Computed values

At the MACE-MPA-0 (machine-learned potential) level, NaAgMgSnS4 (I-4) shows a C44 of 15.62 GPa and a polycrystalline Poisson's ratio ν (Hill average) of 0.358.
At the r2SCAN level, Zr2InN (P6_3/mmc) (-0.75% [0001] uniaxial strain) shows a N(E) within ~0.2 eV of EF of 0.405 states/eV per atom, a ΔE vs. the undeformed cell of 0.520 meV per atom and a uniaxial stress (+ tensile, − compressive) of -1.331 GPa.